DFT results

formula; case; theory; remark; result
hydroxylated α-Al₂O₃(0001) with 15.3 bridging OH/nm²; reaction O-H* + AlMe2(OiPr) → O-AlMe(OiPr)* + CH4 (first ligand exchange), surface supercell of 1.37 nm²; transition-state theory on ωB97M-V//r2SCAN+rVV10; r2SCAN+rVV10 missed its lab check on barriers; "base-10 logarithm of the rate constant (s⁻¹) at 100 °C, with the adsorbed state as the initial state 1.3; base-10 logarithm of the rate constant (s⁻¹) at 200 °C, with the adsorbed state as the initial state 3.6; base-10 logarithm of the rate constant (s⁻¹) at 300 °C, with the adsorbed state as the initial state 5.2; base-10 logarithm of the rate constant (s⁻¹) at 400 °C, with the adsorbed state as the initial state 6.2"
Si(001)-(2×1):H with one P atom immediately below the reaction site, which is itself not part of the H coverage; reaction SiH2Cl2(g) → SiH2Cl* + Cl* (dissociative adsorption) at the two atoms of one dimer (bare Si and bare Si), surface supercell of 2.36 nm²; transition-state theory on HSE06-D3(BJ)//r2SCAN+rVV10; "r2SCAN+rVV10 missed its lab check on barriers; a lower path may exist; its electronic state is in doubt"; "base-10 logarithm of the rate constant (s⁻¹) at 800 °C, with the adsorbed state as the initial state 10.8; base-10 logarithm of the rate constant (s⁻¹) at 1000 °C, with the adsorbed state as the initial state 10.9"
low-cristobalite SiO₂(101) with 4.9 single silanol groups per square nanometre; "reaction O-AlMe(OiPr)* → O-AlMe(OH)* + MeCH=CH2 (alkene elimination; following O-H* + AlMe2(OiPr) → O-AlMe(OiPr)* + CH4; the grafted Al is bonded to one O and one OH of the surface), surface supercell of 1.63 nm²"; transition-state theory on rev-vdW-DF2//r2SCAN+rVV10; not checked against measurements; "log10[k(100 °C)/s⁻¹] -10.4; log10[k(200 °C)/s⁻¹] -5.4; log10[k(300 °C)/s⁻¹] -2.2; log10[k(400 °C)/s⁻¹] 0.1"
H-terminated Si(111) (one H per surface Si atom); reaction Si-H* + InMe3 → Si-InMe2* + CH4 (ligand exchange on a hydrogen-ended surface), simulation cell of area 1.15 nm²; transition-state theory on HSE06-D3(BJ)//r2SCAN+rVV10 with a CCSD(T) cluster correction; not checked against measurements; "log_10 k(300 °C) for barrier crossing by the adsorbed reactant (k in s⁻¹) -0.4; log_10 k(400 °C) for barrier crossing by the adsorbed reactant (k in s⁻¹) 1.3"
adsorbate-free GaN(112̄0); reaction Be (adatom) + Ga (top layer) → Be (top layer) + Ga (adatom) (an adatom's exchange into the top layer), surface supercell of 1.14 nm²; transition-state theory on rev-vdW-DF2//r2SCAN+rVV10; not checked against measurements; "log10[k(700 °C)/s⁻¹] 9.7; log10[k(900 °C)/s⁻¹] 10.2; log10[k(1100 °C)/s⁻¹] 10.7"
H-terminated Si(001)-(2×1) except at the reaction site; "reaction Si2H5* + H* → SiH2* + SiH4(g) (elimination from an adsorbed fragment; the group's SiH3 leaves with the other site's H) at neighbouring atoms of two dimers in one row (Ge-Si2H5 and Ge-H), surface supercell of 2.36 nm²"; transition-state theory on rev-vdW-DF2//r2SCAN+rVV10; not checked against measurements; "log10[k(400 °C)/s⁻¹] -2.3; log10[k(600 °C)/s⁻¹] 1.4; log10[k(800 °C)/s⁻¹] 3.8; log10[k(1000 °C)/s⁻¹] 5.4"
Rh(111) with 1.0 O per nm² on its terrace; etch step *Rh + *O → RhO(g) (the Rh is an adatom, and takes O from the terrace), 0.99 nm² cell; transition-state theory on r2SCAN+rVV10; "not checked against measurements; its electronic state is in doubt; r2SCAN+rVV10's magnetism here may be an artefact; the products lie above the transition state"; "lg(k/s⁻¹) for passage over the barrier at 25 °C 7.1; lg(k/s⁻¹) for passage over the barrier at 250 °C 9.6; lg(k/s⁻¹) for passage over the barrier at 600 °C 10.9"
clean Si(001)-2×1 with one Ga atom at the nearest top-layer site of the same type, not bonded to the site; reaction SiH2Cl2(g) → SiHCl2* + H* (dissociative adsorption) at the two atoms of one dimer (bare Si and bare Si), surface supercell of 2.36 nm²; transition-state theory on HSE06-D3(BJ)//r2SCAN+rVV10; r2SCAN+rVV10 missed its lab check on barriers; "base-10 logarithm of the rate constant (s⁻¹) at 800 °C, with the adsorbed state as the initial state 10.0; base-10 logarithm of the rate constant (s⁻¹) at 1000 °C, with the adsorbed state as the initial state 10.3"